Calculations on Ge(110), with one H on each top Ge atom, after replacing 0.7 H per nm² by Cl (1.36 nm² cell) with r2SCAN+rVV10 (remark: this method missed its lab check on level shifts) yield a highest occupied level of the slab's upper half (relative to vacuum) of -4.67 eV and a lowest unoccupied level of the slab's upper half (relative to vacuum) of -3.64 eV.
Calculations on initially bare α-Al2O3(1-102), after replacing 0.8 O per nm² by S (A = 1.22 nm² per surface cell) with HSE06//r2SCAN+rVV10 yield a highest occupied level of the slab's upper half (relative to vacuum) of -6.41 eV and a lowest unoccupied level of the slab's upper half (relative to vacuum) of -1.75 eV.
With r2SCAN+rVV10, we obtain for GaN(10-10), with one OH on each top Ga and one H on each top N, after replacing 2.0 OH per nm² by F (0.99 nm² cell) a highest occupied level of the slab's upper half (relative to vacuum) of -6.99 eV and a lowest unoccupied level of the slab's upper half (relative to vacuum) of -4.07 eV.
With HSE06//r2SCAN+rVV10, we obtain for a rearranged form of bare monoclinic ZrO2(001), after adsorbing 5.6 HF per nm² (1.07 nm² cell) (remark: a rebuilt layer, which a real surface needn't reach) a highest occupied level of the slab's upper half (relative to vacuum) of -8.27 eV and a lowest unoccupied level of the slab's upper half (relative to vacuum) of -2.48 eV.